First-principles data

crystal, space group, case, functional, remark, result, experiment
CoMo3B3, "Cmcm, #63", -, DFT-PBEsol, -, density of states within about 0.4 eV of the Fermi energy 0.472 states/eV per atom, -
Sn2PbSi5, Pm, -, SevenNet-l3i5 (machine-learned potential), -, B0 53 GPa, -
SnGe2Si3N8, Pm, -, DFT-PBE, -, calculated largest energy gap near the Fermi level 2.371 eV; calculated gap between the highest occupied and lowest unoccupied levels 2.371 eV, -
ZrMoSe4, P-6m2, "Sb substituting for Se (next to 3 Zr), 1 in 16", r²SCAN+SOC, -, density of states within about 0.4 eV of the Fermi energy 0.286 states/eV per atom, -
VZrTi2Ge2Si6, "C222, #21", -, DFT-r2SCAN, -, formation energy per atom -0.42 eV atom⁻¹, -
potassium metal (K), "Im-3m, #229", "(111) surface, 16.6 Å thin film", DFT-PBE, -, work function 2.22 eV, K (Im-3m): work function = 2.22 eV (average value)
VTiC2 (110) surface, "P4/mmm, #123", 8.4 Å thin film, DFT (LDA), -, calculated band gap 0.00 eV, -
BiAu3 (100) surface, "Pmmn, #59", 4.6 Å thin film, PBE+D4, -, work function 5.06 eV, -
Ga5As4Sb, "R3m, #160", -, MACE-MPA-0 (machine-learned potential), -, volume 24.8 Å3/atom, -
Mo3TaN4, "P-3m1, #164", "neutral Mo-on-Ta antisite, relative to the pure elements, supercell of 32 atoms", DFT-PBE, -, defect formation energy 0.80 eV, -
SnSb2Te4, "R-3m, #166", "2D sheet, N = 2 layers", rVV10, -, energy of cleavage 0.45 J m⁻², -
AlTlPAs, "P3m1, #156", -, DFT-r2SCAN, doubtful: it includes the strain energy of another functional's geometry, formation energy per atom -0.24 eV atom⁻¹, -
PtVSi (110) surface, "F-43m, #216", 4.1 Å thin film, DFT-PBEsol, -, total magnetic moment per atom 0.34 Bohr magnetons per atom, -
SiGe, "P3m1, #156", "neutral interstitial Cu atom, 32-atom host supercell", rVV10, -, calculated gap between the highest occupied and lowest unoccupied levels 0.000 eV, -
SnInPt (010) surface, "Pmmn, #59", 6.8 Å thin film, DFT-PBEsol, -, average nearest-neighbor distance ⟨dNN⟩ 2.721 angstrom; slab thickness d between the centres of the outermost atoms 4.840 angstrom; smallest interatomic separation 2.651 angstrom, -
orthorhombic lanthanum tantalate, -, "N-for-O substitution (site 1 of 4), 12.5% N-doped", DFT-PBE, -, "cell length a 4.016 angstrom; b lattice parameter 15.08 angstrom; lattice constant c 5.662 angstrom; doped-site bond distance d_avg, averaged over the 2 nearest neighbours 2.037 angstrom; per-atom volume change ΔV/V0 1.641 %", -
TaTiC2 (11-20) surface, "R-3m, #166", 4.6 Å thin film, SevenNet-l3i5 (machine-learned potential), -, E_surf 3.22 J m⁻², -
TiCo (110) surface, "Pm-3m, #221", 6.2 Å thin film, DFT-PBE, doubtful, work function 4.19 eV, -
orthorhombic MgGeN2, Pna21, "(010) surface, 13.3 Å film", PBE+D3, -, CBM depth below vacuum 3.01 eV, -
RbLiO, P63/mmc, -, DFT (LDA), -, cell length a 3.411 angstrom; lattice constant c 8.526 angstrom, -
PdTiSi2 (010) surface, "Pmc21, #26", 14.3 Å thin film, DFT-PBE, -, calculated band gap 0.00 eV, -
Bi2Nb2Te3Se5, Pm, -, DFT (LDA), doubtful: it includes the strain energy of another functional's geometry, formation energy per atom -0.37 eV atom⁻¹, -
cerussite (lead carbonate), -, -, DFT-PBEsol, -, calculated lowest direct bandgap 3.297 eV, band gap = 4.4 eV
CuAgF4 (001) surface, "P21/c, #14", 5.3 Å thin film, PET-MAD-S 1.6 (machine-learned potential), -, E_surf 0.23 J m⁻², -